Formula & Space group & Case & Functional & Remark & Result \\
\hline
monoclinic ZrO$_2$ & P2$_1$/c, No. 14 & $\mathrm{Si_{Zr}}$–$\mathrm{Al_{Zr}}$ pair, charge 0, spin 1/2, about C1 symmetry & PBEsol on HSE06 geometries & a lower, rearranged state exists & total net spin on aluminum atoms 0.00 electrons; total net spin on oxygen atoms 1.01 electrons; total net spin on silicon atoms 0.00 electrons; total net spin on zirconium atoms -0.01 electrons \\
corundum (Al$_2$O$_3$) & - & $\mathrm{Mg_{Al}}$–$\mathrm{C_{O}}$ pair, charge -1, spin 1, about C1 symmetry & HSE06 & - & total net spin on aluminum atoms 0.14 electrons; total net spin on carbon atoms 1.48 electrons; total net spin on magnesium atoms 0.06 electrons; total net spin on oxygen atoms 0.33 electrons \\
HfO$_2$ & Pca2$_1$, No. 29 & $\mathrm{v_{O}}$–$\mathrm{Al_{Hf}}$ pair, charge 0, spin 1/2, on the O site with 4 Hf at a mean 2.18 Å, about C1 symmetry & HSE06 & the electron may be partly the host's own & total net spin on aluminum atoms 0.00 electrons; total net spin on hafnium atoms 0.67 electrons; total net spin on oxygen atoms 0.33 electrons \\
wurtzite AlN & - & $\mathrm{v_{N}}$–$\mathrm{Ge_{Al}}$ pair, charge -1, spin 1/2, about Cs symmetry & DD-PBE0 on HSE06 geometries & this charge is never the stable one & total net spin on aluminum atoms 0.60 electrons; total net spin on germanium atoms 0.09 electrons; total net spin on nitrogen atoms 0.30 electrons \\
rutile GeO2 & P42/mnm & Al on Ge's site next to N on O's site, charge +1, spin 1/2, about C1 symmetry & DD-PBE0 on HSE06 geometries & this charge is never the stable one & total net spin on aluminum atoms 0.00 electrons; total net spin on germanium atoms 0.01 electrons; total net spin on nitrogen atoms 0.79 electrons; total net spin on oxygen atoms 0.20 electrons \\